Calculated properties

tetragonal ScPtCo2 [P4/mmm], 90° spiral magnetic order / HSE06 / net magnetization 0.00 μ_B/atom
orthorhombic Sc2AlSi2 [Immm] / r²SCAN+SOC / mean density of states in a window of roughly ±0.2 eV centred on EF 0.460 states/eV per atom
tetragonal Ag4Ge [P4/nbm] / optB88-vdW (remark: doubtful) / mean density of states in a window of roughly ±0.2 eV centred on EF 0.340 states/eV per atom
TlCdCrI6 [P312] / SevenNet-0 (machine-learned potential) / stiffness matrix element C44 5.84 GPa / polycrystalline Poisson's ratio ν (Hill average) 0.348 / longitudinal sound velocity vl (polycrystalline) 2.146 km s⁻¹ / S-wave velocity of the polycrystalline material 1.037 km s⁻¹ / Debye temperature ΘD from the average sound velocity 100.3 K
tetragonal VRh8 [I4/mmm] / PBEsol / lowest ω_opt(Γ) (< 0 if imaginary) 143.0 cm⁻¹
rhombohedral Na2OsCl6 [R-3], ε_biax = -1% in the (0001) plane / HSE06 / highest spin moment of any atom 1.621 μB
orthorhombic Sn4Co2PdNi [Amm2] / PET-OMat-S (machine-learned potential) / lowest ω_opt(Γ) (< 0 if imaginary) 26.38 cm⁻¹
Ti2AlN MAX phase, under uniaxial strain of -1.6% in the [0001] direction / PET-OMat-S (machine-learned potential) / cell volume per atom 13.2 Å^3/atom
tetragonal AuNiP [P4/nmm] / PBEsol / lowest ω_opt(Γ) (< 0 if imaginary) 41.15 cm⁻¹
DyCu3B2 [P6/mmm] / r2SCAN / net magnetization 0.88 μ_B/atom
rhombohedral MnGe3S2Te2 [R-3m] / HSE06 / highest spin moment of any atom 4.532 μB
cubic Sr3SnS4 [Pm-3m] / PET-MAD-S 1.6 (machine-learned potential) / bulk modulus B0 53 GPa
Co2Ag3Ni3 [Amm2] / MACE-MPA-0 (machine-learned potential) / Hill shear modulus 48.94 GPa / E_Hill 130.9 GPa / polycrystalline Poisson's ratio ν (Hill average) 0.337 / longitudinal sound velocity vl (polycrystalline) 4.605 km s⁻¹ / S-wave velocity of the polycrystalline material 2.283 km s⁻¹ / Debye temperature ΘD from the average sound velocity 319.2 K
NiTlS [C2/m] / OFR2 (remark: doubtful: the average over energy may be far from the value at the Fermi level itself, and can even change the other way) / mean density of states in a window of roughly ±0.2 eV centred on EF 0.408 states/eV per atom
CrZn12 [Im-3] / PBEsol+DMFT (remark: not the ground state) / largest long-lived d-shell local moment in the paramagnetic state 2.694 μB / maximum equal-time d-shell moment 3.118 μB
tetragonal NaIn3P2Te2 [P-4m2] / r2SCAN / direction-averaged hole mass mh (harmonic mean) 0.851 m₀
tetragonal PbS2 [P42/nmc] / B3PW91 / theoretical bandgap energy 0.00 eV
orthorhombic WCuAl [Imma] / LDA (remark: doubtful: it includes the strain energy of another functional's geometry) / E_form -0.10 eV atom⁻¹
orthorhombic Mn3Ga2Si [Cmmm], same cell size and shape as Mn3Al2Si / PBEsol+DMFT / largest long-lived d-shell local moment in the paramagnetic state 2.374 μB / maximum equal-time d-shell moment 2.849 μB
tetragonal HfPdAg [I4mm], under uniaxial strain of +1% in the [110] direction / BLYP / mean density of states in a window of roughly ±0.2 eV centred on EF 0.398 states/eV per atom / average Fermi velocity 5.186 10⁵ m/s
monoclinic Rh6Pt [C2/m] / optB86b-vdW (remark: doubtful: it includes the strain energy of another functional's geometry) / E_form -0.01 eV atom⁻¹
trigonal ScGe2BiTe5 [P3m1] / r²SCAN+rVV10 / cell volume per atom 29.7 Å^3/atom
cubic ZnRhTe [F-43m] / r2SCAN / E_form -0.31 eV atom⁻¹
tetragonal Co3Ni [P4/mmm] / LDA / Debye temperature ΘD from the average sound velocity 558.6 K